* Bi1 Sb1 Se3, freestanding sheet: TPSS average electron effective mass 0.12 m0
* hexagonal close-packed Ti, uniaxially strained by +2.25% along [0001], zero transverse strain: GFN1-xTB (tight binding) (remark: without LO-TO splitting) highest-frequency Γ mode without LO–TO splitting 292 cm-1
* rhombohedral BiFeO₃ in R3c: r2SCAN+rVV10 highest spin magnetic moment among all atomic sites 3.969 Bohr magnetons; vs measured: ordered moment 3.8 μB (for Fe, approximate)
* C1 Lu1 Ru3 in Pm3̄m, (110) in-plane biaxial strain of +2.4%, no out-of-plane cell relaxation: r2SCAN+SOC computed band gap E_g 0.0 eV
* As2 In6 P1 Sb3 in Pm: PET-MAD-S 1.6 (machine-learned potential) lowest zone-center optical phonon frequency (negative if imaginary) 34.14 cm-1
* As1 Ga1 N4 Sb2 in Pm, using the AsGaAl₂N₄ cell parameters: DFT-PBEsol mean nearest-neighbour distance 1.882 Å, mean Sb-site bond distance (CN = 4) 2.093 Å
* Cd1 Pb1 Te2 in P3m1: MACE-MPA-0 (machine-learned potential) volume 42 A^3/atom
* D03-ordered Fe₃Al: DFT-PBE density of states within about 0.2 eV of the Fermi energy 0.889 states/eV per atom, avg. Fermi velocity v_F 2.529 10⁵ m/s, spin polarisation near the Fermi level -50.56 %, highest spin magnetic moment among all atomic sites 2.369 Bohr magnetons; vs measured: ordered moment 1.46 μB (D03, for Fe, Fe1 site)
* As1 In1 in P6₃/mmc: PBE+D3(BJ) density of states within about 0.2 eV of the Fermi energy 0.403 states/eV per atom, avg. Fermi velocity v_F 7.880 10⁵ m/s
* K2 Pb1 Si1 Te4 in C2/m: DFT-PBE shortest Te nearest-neighbour distance 2.783 Å, distance from tellurium to the furthest atom in its first coordination sphere 2.838 Å
* B6 Co2 Gd3 in P6₃/m: PBE+U highest spin magnetic moment among all atomic sites 6.910 Bohr magnetons
* Na1 S2 V1 in R3̄m, using the NaVSe₂ cell parameters: DFT-PBEsol magnetization M 0.5 μB per atom